WC run on alpha-tin monoxide (space group P4/nmm, no. 129), biaxial ε_∥ = -2.4%, (001) plane finished: density of states within about 0.2 eV of the Fermi level = 0.070 states/eV per atom